Task: estimate the r2SCAN result for the 13 O atoms (those within 4 Å of the defect) at an O vacancy holding one H (charge -1; as H on metal; the missing O was bonded to 3 Ga; nearest metals Ga at 2.0 Å, Ga at 2.2 Å, Ga at 2.2 Å, Ga at 3.4 Å and In at 3.5 Å) in In-Ga-O in the amorphous phase (In:Ga at. ratio 1:5) (remark: not checked against measurements; a learned potential made the glass; it may ionize in a larger cell; metals trap two of the electrons, and in HSE06 such forms are almost never as stable as charge +1; without the cell's charged background, about 0.2 eV higher per unit of positive charge).
Answer: average defect-induced change in the initial-state O 1s binding energy of the same atoms -0.08 eV

Q: What does r2SCAN+rVV10 give for Zn_4 on hydroxylated m-HfO2(-111) (2.3 terminal and 2.3 bridging OH groups per nm²) (energetically preferred 3D or upright adsorption geometry)?
A: The minimum intra-cluster Zn-Zn bond length is 2.49 Å, the distance to the nearest surface O atom is 2.00 Å, the Bader charge transfer from the cluster to the support (positive when the cluster loses electrons) is 0.14 e, the m_s of the cluster (Hirshfeld, net) is 0.0 μB and the cluster–substrate binding energy excluding the relaxation of the detached cluster (positive = bound) is 1.28 eV.

Q: What does LDA give for layered hexagonal (held flat) GaN with Lu on 33.3% of the cation sites (clamped to the wurtzite phase's (0001) plane at -3% biaxial strain, one quasi-random Ga32Lu16N48 cell) (remark: not checked against measurements)?
A: The a-axis lattice parameter is 3.227 Å and the c lattice parameter is 5.775 Å.

Q: What does PBEsol give for Au at the Σ7 symmetric tilt grain boundary of bcc Mo with boundary plane (321) and tilt axis [-111] (one solute per 0.93 nm² of boundary area) (remark: the same calculation in r2SCAN missed its lab check)?
A: The energy change on moving the solute from a substitutional site in bulk Mo to the most stable segregation site is -0.98 eV.

Task: estimate the TASK on r2SCAN+rVV10 geometries result for Te-doped 2H-MoSe2 (P63/mmc, 6.25% of Se sites substituted, 2.0×10²¹ cm⁻³) (layered bulk, neutral dopants in a periodic supercell, undoped r2SCAN+rVV10 lattice parameters, without SOC) (remark: not checked against measurements).
Answer: free carriers per dopant in the host bands 0.00

Q: What does ωB97M-V//r2SCAN+rVV10 give for the reaction H2O(g) → OH* + H* (dissociative adsorption) at two neighbouring top atoms (bare Si and bare Si) on otherwise H-covered 4H-SiC(0001) (surface supercell of 0.98 nm²) (remark: not checked against measurements; its electronic state is in doubt)?
A: The product energy referenced to the separated reactants is -4.59 eV.

Q: What does r2SCAN ΔSCF on r2SCAN+rVV10 geometries give for a surface O atom (bonded to 2 La, and to Ta of the adsorbate; 0.2 Å above the adsorbate-free surface's top heavy atom) beside the adsorbed product of the step O-H* + TaCl5 → O-TaCl4* + HCl on hexagonal La2O3(0001) hydroxylated to 10.0 OH groups/nm² (coverage = 0.83/nm2) (remark: its lab check passed, but had no case like this; one of several forms of this termination; the surface is metastable, as it has a lower form; the product may have lower forms; a little less sure, as it converged slowly)?
A: The binding energy E_b of the oxygen 1s level with respect to the vacuum level of the surface without adsorbates (calibrated to one measured line) is 535.72 eV.

Task: estimate the r2SCAN result for an O atom (bonded to 1 Ga and 2 Zn; 2.91 Å from the defect) at an O vacancy (charge +2; the missing O was bonded to 2 Ga and 1 Zn; nearest metals Zn at 1.8 Å, Ga at 2.0 Å, Ga at 2.4 Å, Ga at 3.0 Å and Zn at 3.2 Å) in Ga-Zn-O in the amorphous phase (Ga:Zn at. ratio 1:1) (remark: not checked against measurements; a learned potential made the glass; without the cell's charged background, about 0.2 eV higher per unit of positive charge; with the core hole its sign may differ).
Answer: O 1s binding energy shift in the initial-state approximation, relative to the O mean in the pristine film 0.04 eV and O 1s BE shift (initial state only, same atom, defective minus pristine) 0.12 eV

Q: What does DD-PBE0 on HSE06 geometries give for Al on Ga's site next to Li on Ga's site in beta-Ga2O3 (C2/m) (charge +1, spin 3/2, on the Ga site with 4 O at a mean 1.84 Å and the Ga site with 6 O at a mean 2.00 Å, about C1 symmetry, nucleus: O with 3 Ga at 1.85 to 2.01 Å, 4.93 Å from the atom with the most spin) (remark: the ground state is unsure)?
A: The isotropic ¹⁷O hyperfine constant A_iso is -12.1 MHz, the ¹⁷O dipolar hyperfine coupling T (A∥ = a_iso + 2T) is -7.95 MHz, the ¹⁷O C_Q is 3.35 MHz and the Voronoi spin population of the atom is 0.134 electrons.

Task: estimate the optB88-vdW on rev-vdW-DF2 geometries result for an ordered monolayer of the phosphonic acid C12H11O3P (R-PO(OH)2 → RPO3H* + ½ H2, R = biphenyl-4-yl) on bare Ni(111) (3.21 molecules per nm², 1 per cell) (remark: not checked against measurements).
Answer: monolayer formation energy per molecule from the uncoated substrate and the vapor (negative values favorable) -2.48 eV

Q: What does transition-state theory with Eckart tunneling on ωB97M-V//ωB97X-D3(BJ) give for the protonolysis reaction Ga(CH3)(OH)2(g) + H2O(g) → Ga(OH)3(g) + CH4(g) (remark: this method missed its lab check on rates)?
A: The log10 P_rxn (per collision, T = 100 °C, high-pressure limit) is -14.1, the log10 P_rxn (per collision, T = 200 °C, high-pressure limit) is -12.2, the log10 P_rxn (per collision, T = 300 °C, high-pressure limit) is -10.8 and the log10 P_rxn (per collision, T = 400 °C, high-pressure limit) is -9.8.

Q: What does PBEsol give for diffusion of the pair of substitutional Ge and a vacancy on Al sites along the Σ5 (210)[001] symmetric tilt grain boundary in L12 Al3Sc (remark: not checked against measurements)?
A: The E_seg relative to the same defect in bulk Al3Sc (negative = bound) is -1.27 eV.

Q: What does binary-encounter-Bethe (BEB) theory on Hartree-Fock orbitals with an ωB97M-V threshold give for gaseous Ti(GeH3)(NMe2)3 (name: tris(dimethylamido)(germyl)titanium) (remark: not checked against measurements)?
A: The total ionisation cross section σ_ion for 50 eV electrons is 29.3 Å², the total ionisation cross section σ_ion for 70 eV electrons is 30.9 Å², the total ionisation cross section σ_ion for 100 eV electrons is 30.0 Å², the total ionisation cross section σ_ion for 200 eV electrons is 23.7 Å², the total ionisation cross section σ_ion for 500 eV electrons is 13.9 Å² and the total ionisation cross section σ_ion for 1000 eV electrons is 8.42 Å².

Task: estimate the ωB97M-V//ωB97X-D3(BJ) result for the reactant complex of the gas-phase protolysis Zr(OH)2Cl2 + H2O → Zr(OH)3Cl + HCl (singlet) (remark: not checked against measurements).
Answer: ΔH(298 K) relative to separated reactants -61.2 kJ mol⁻¹

Q: What does r2SCAN ΔSCF give for an O atom (neighbours Ga at 1.80 Å (which has 4 O), Zn at 1.96 Å (3 O), Ga at 2.07 Å (6 O); 2.69 Å from the defect) at an O vacancy holding two H (charge 0; as two H on metals; the missing O was bonded to 2 Ga and 1 Zn; nearest metals Ga at 1.7 Å, Zn at 2.6 Å, Ga at 2.6 Å, Ga at 3.1 Å and Ga at 3.1 Å) in amorphous indium gallium zinc oxide with an atomic ratio of In:Ga:Zn = 1:2:1 (remark: not checked against measurements; a learned potential made the glass; includes a lasting rearrangement of the glass)?
A: The ΔE_B(O 1s) with respect to the pristine-film O average is -0.42 eV.

Task: estimate the ωB97M-V/C-PCM//B3LYP-D4 result for the splitting of the silicon–hydrogen bond of SiH(GeH3)(OH)–H (a cluster mimicking SiGe) by HF dissolved in water (extra explicit waters: 3, etchant: 1 M, mechanism: associative) (remark: this method missed its lab check).
Answer: effective activation Gibbs energy at 25 °C (maximum rise above the lowest preceding minimum, reactants included) 73.5 kJ mol⁻¹ and log10 of the pseudo-first-order Eyring rate constant per bond in s⁻¹ at 25 °C and 1 mol/L etchant -0.1

Task: estimate the r2SCAN result for vacancy-mediated Nb diffusion on the Ta sublattice in Ta (tantalum metal) (Im-3m) (path: the lowest for long-range travel) (remark: a rival form or path lies close; the same calculation in PBEsol missed its lab check).
Answer: lowest principal component of the activation elastic dipole tensor, transition state minus the orientation average of the ground state (positive if the crystal expands) -3.0 eV, middle principal value of the elastic dipole difference between the transition state and the orientational average of the ground state, positive for expansion 1.9 eV and largest principal value of the saddle-point elastic dipole tensor relative to the orientationally averaged ground-state dipole tensor (positive for lattice expansion) 2.8 eV

Q: What does HSE06 give for a Ga_Si-Ge_Si pair in alpha-quartz silicon dioxide (P3_221) (charge 0, spin 1/2, about C1 symmetry, nucleus: O with 1 Ge at 1.81 Å and 1 Ga at 2.01 Å, with the most spin) (remark: HSE06, which gave the structure, may spread the hole too far)?
A: The principal component of A(¹⁷O) with the smallest absolute value is 83.1 MHz, the principal component of A(¹⁷O) with the second-largest magnitude is 85.5 MHz, the ¹⁷O A-tensor eigenvalue of largest magnitude is -312 MHz and the core spin-polarisation contribution to A_iso(¹⁷O) is 112 MHz.

Task: estimate the RPBE ΔSCF on r2SCAN+rVV10 geometries result for a Cl atom (bonded to Si, and to Ir of the surface) of intact adsorbed SiCl2 on Ir(111) with one fcc-bound O atom per four top-layer Ir atoms (2×2 periodicity) (coverage = 0.98/nm2) (remark: not checked against measurements; a bond of the surface opens).
Answer: Cl 2p3/2 binding energy shift relative to Cl bonded to Si in gas-phase SiCl2 (work function of the adsorbate-free surface added) -1.86 eV

Q: What does r2SCAN give for GaP (F-43m) at a substitutional Al doping level of 7.7×10²⁰ cm⁻³ (Ga-site dopant fraction x = 3.12%) (periodic charge-neutral doping, pristine r2SCAN lattice constants, SOC not included) (remark: not checked against measurements)?
A: The CB group velocity divided by that of the pristine host, corrected for supercell folding and taken at the level one electron per impurity atom would reach is 1, the conduction-band unfolding weight at the nominal Fermi energy for one electron per impurity is 99 %, the Al contribution to the conduction band at the energy reached by filling it with one electron per dopant is 1.1 % and the projected weight of the undoped conduction band on the atom to be replaced, at the level one electron per dopant would reach is 1.9 %.

Task: estimate the ωB97M-V/SMD//B3LYP-D4 result for hydrolysis of the Si–O bond in SiF3-OZr(OH)3 (zirconium silicate cluster model) by water in aqueous solution (associative reaction in pure water with 3 more waters included explicitly) (remark: this method missed its lab check; the change with temperature is unreliable; the metal has fewer neighbors than in many solids, so may react far more easily than its film; the metal may hold too few waters; forms with a further bridge, which can be much lower, were left out).
Answer: effective activation Gibbs energy at 80 °C (maximum rise above the lowest preceding minimum, reactants included) 50.6 kJ mol⁻¹, lg(k/s⁻¹) per bond from Eyring theory in pure H2O at 80 °C 5.4, effective activation Gibbs energy at 160 °C (maximum rise above the lowest preceding minimum, reactants included) 53.5 kJ mol⁻¹ and lg(k/s⁻¹) per bond from Eyring theory in pure H2O at 160 °C 6.5

Task: estimate the ωB97M-V/C-PCM//B3LYP-D4 result for the aqueous In–Sb oxidation reaction between Br2 and the In(OH)2(H2O)–SbH2 molecular cluster model of InSb (3 additional explicit water molecules, 1 M etchant, stepwise oxidation) (remark: this method missed its lab check; the change with temperature is unreliable; the metal has fewer neighbors than in many solids, so may react far more easily than its film; the metal may hold too few waters; ωB97M-V's barriers on metals are below measured ones).
Answer: log10 of the pseudo-first-order Eyring rate constant per bond in s⁻¹ at 80 °C and 1 mol/L etchant 5.6

Task: estimate the harmonic transition-state theory on rev-vdW-DF2 result for the reaction Ni(CH3N(CH3)CH2C(CH3)O)* → Ni* + CH3N(CH3)CH2C(CH3)O* on Ni/Si-terminated NiSi(010) (axes b < a < c) (remark: this method missed its lab check on barriers; the barrier may be too low, as DFT didn't follow the whole path).
Answer: base-10 logarithm of the forward reaction rate constant in s⁻¹ at 200 °C 5.7, base-10 logarithm of the forward reaction rate constant in s⁻¹ at 300 °C 7.0, base-10 logarithm of the forward reaction rate constant in s⁻¹ at 400 °C 7.8 and log₁₀(k_−1/s⁻¹), reverse step, per site with θ = 1 for each reacting adsorbate, T = 300 °C 5.3

Q: What does PBE0-D3(BJ) on r2SCAN+rVV10 geometries give for the reaction Te-O + H2O → Te-OH + H-O of one molecule with one Te-O bond in TeO2 in non-crystalline form (lowest-lying among such bonds considered) (remark: the same calculation in r2SCAN+rVV10 missed its lab check on reaction energies; a learned potential made the glass; the attacked bond doesn't fully break)?
A: The ΔE_rxn (vs. free molecule + empty glass, negative = favourable) is -0.67 eV.

Q: What does r2SCAN+rVV10 give for an MFM capacitor at V = 0 (film: Pca21 Hf0.5Zr0.5O2 (001), both electrodes: TaN (111) with Ta termination) (8 cation planes thick, ordered alloy, rock-salt TaN strained to fit the film, abrupt single-domain model, polarization counted from cubic fluorite, with 1/2 H added for each outermost cation at its top interface, polarized toward the top interface, at the interface that the polarization points toward) (remark: not checked against measurements; an electrode reconstructed)?
A: The surface density of contacts between the film's Hf and the electrode's Ta is 15.1 per nm², the shortest Hf(film)–Ta(electrode) distance is 2.94 Å and the interatomic distance averaged over Hf(film)···Ta(electrode) contacts is 3.47 Å.

Q: What does RPBE-D3//r2SCAN+rVV10 give for CO on a Si(100)-(2×1) slab whose dimer atoms each carry one Br (molecularly adsorbed at 0.85 per nm²) (remark: not checked against measurements)?
A: The E_ads (negative for stable adsorption) is -0.12 eV.

Task: estimate the BEEF-vdW + harmonic transition-state theory on rescaled rev-vdW-DF2 geometries and vibrations result for O penetration into Ti5Si3(0001) (Si/Ti termination) (θ_O = 2.1 atoms/nm², lowest surface minimum → lowest subsurface minimum ≤ 2.15 Å deep) (remark: not checked against measurements).
Answer: log₁₀ rate constant (s⁻¹) at 200 °C -0.4, log₁₀ rate constant (s⁻¹) at 300 °C 1.9 and log₁₀ rate constant (s⁻¹) at 400 °C 3.5

Q: What does HSE06 give for a La_Zr-V_O pair in ordered Hf0.5Zr0.5O2 (Pc) (O site, 1 Hf + 2 Zr neighbours at a mean 2.11 Å, net moment 1 μB at charge -2 and 0 μB at charge -3) (remark: one charge is never the lowest (negative U))?
A: The E(-2/-3) - E_VBM is 5.18 eV and the E_CBM - E(-2/-3) is 0.44 eV.

Task: estimate the r2SCAN+rVV10 result for polar orthorhombic (Pca21) Hf0.75Zr0.25O2 with Si on 3.12% of the cation sites (stress-free, one quasi-random Hf23Zr8SiO64 cell).
Answer: tr(ε^S)/3 (static, relative) 23.4, clamped static relative permittivity along a (long axis) 20.0, clamped static relative permittivity along b 26.4 and ε_33^S (static, polar axis c) 23.8

Q: What does ωB97M-V//ωB97X-D3(BJ) give for the gas-phase dissociation LaH(NEtMe)2⁺ → LaH(NEtMe)⁺ (rearranged) + NEtMe (remark: not checked against measurements)?
A: The reaction energy for dissociation at 0 K is 1.73 eV.

Task: estimate the transition-state theory with Eckart tunneling on ωB97M-V//ωB97X-D3(BJ) result for the protonolysis reaction SiH2ClOH(g) + H2O(g) → SiH2(OH)2(g) + HCl(g) (remark: this method missed its lab check on rates).
Answer: log10 P_rxn (per collision, T = 100 °C, high-pressure limit) -14.2, log10 P_rxn (per collision, T = 200 °C, high-pressure limit) -12.3, log10 P_rxn (per collision, T = 300 °C, high-pressure limit) -11.0 and log10 P_rxn (per collision, T = 400 °C, high-pressure limit) -10.1

Q: What does rev-vdW-DF2 give for SiHCl3 adsorbed on Si-terminated Mo3Si(110) precovered with 3.7 N(CH3)2 per nm² (1.35 nm² cell) (remark: this method missed its lab check on clean surfaces; the search may have missed a lower arrangement of the layer; it binds differently on the clean surface)?
A: The shift in adsorption energy vs. the clean surface (positive if weaker) is 0.14 eV.